Simulation summary

Calculations on the reaction O-H* + HfCp(OMe)3 → O-Hf(C5H5)(OMe)2* + MeOH (HfCp(OMe)3 = (cyclopentadienyl)trimethoxohafnium) at a full inhibitor layer of (dimethylamino)trimethylsilane (bound by SiMe3(NMe2) + H* → SiC3H9* + C2H7N; 2.8 per nm²), less one molecule per cell, on amorphous SiO2 with 4.1 OH per nm² (1.45 nm² cell, gas at 10 Pa) with transition-state theory on optB88-vdW//r²SCAN+rVV10 (remark: not checked against measurements; one patch of a glass that a learned potential made; the slab has a lower form; with estimated vibrations) yield a log10 of the net turnover frequency in s⁻¹ at 150 °C, neglecting competing reactions of 4.0, a log10 of the net turnover frequency in s⁻¹ at 250 °C, neglecting competing reactions of 2.7 and a log10 of the net turnover frequency in s⁻¹ at 350 °C, neglecting competing reactions of 1.4.
Calculations on the reaction O-H* + RuO4 → O-RuO3(OH)* on β-Si3N4(0001) with 6.0 OH/nm² and 6.0 NH/nm² (1.50 nm² supercell, gas pressure 10 Pa) with transition-state theory on optB88-vdW//r²SCAN+rVV10 (remark: r2SCAN+rVV10 missed its lab check on sticking probabilities; the product can fall back, so it assumes a further step that takes 1 s; the slab has a lower form) yield a log10 of the net turnover frequency in s⁻¹ at 150 °C, neglecting competing reactions of -18.7, a log10 of the net turnover frequency in s⁻¹ at 250 °C, neglecting competing reactions of -17.5, a log10 of the net turnover frequency in s⁻¹ at 350 °C, neglecting competing reactions of -16.6 and a log10 of the net turnover frequency in s⁻¹ at 450 °C, neglecting competing reactions of -16.0.
Calculations on the reaction O-H* + InCp → O-In* + CpH (InCp = (cyclopentadienyl)indium) on amorphous Al2O3 with 7.2 OH per nm² (1.11 nm² cell, gas at 10 Pa) with transition-state theory on HSE06-D3(BJ)//r²SCAN+rVV10 (remark: r2SCAN+rVV10 missed its lab check on sticking probabilities; one patch of a glass that a learned potential made; the adsorbed molecule has a nearly broken bond; the slab has a lower form) yield a log10 of the net turnover frequency in s⁻¹ at 150 °C, neglecting competing reactions of 2.7, a log10 of the net turnover frequency in s⁻¹ at 250 °C, neglecting competing reactions of 2.2, a log10 of the net turnover frequency in s⁻¹ at 350 °C, neglecting competing reactions of 1.9 and a log10 of the net turnover frequency in s⁻¹ at 450 °C, neglecting competing reactions of 1.8.
Calculations on the reaction [C2H5O]* + MoO2Cl2 → Cl* + [C2H5O]MoO2Cl at a full inhibitor layer of ethanol (bound by EtOH → C2H5O* + ½ H2; 5.7 per nm²) on bare Ru(0001) (1.57 nm² cell, gas at 10 Pa) with transition-state theory on rev-vdW-DF2//r²SCAN+rVV10 (remark: not checked against measurements; a higher saddle may lie on the way; a lower path may exist; from a constrained structure, not a true saddle; the adsorbed precursor is ionized, so this holds only at about one per cell; the top may be a constrained point on the way into the layer; with estimated vibrations) yield a log10 of the net turnover frequency in s⁻¹ at 250 °C, neglecting competing reactions of -1.7, a log10 of the net turnover frequency in s⁻¹ at 400 °C, neglecting competing reactions of -1.4 and a log10 of the net turnover frequency in s⁻¹ at 550 °C, neglecting competing reactions of -1.2.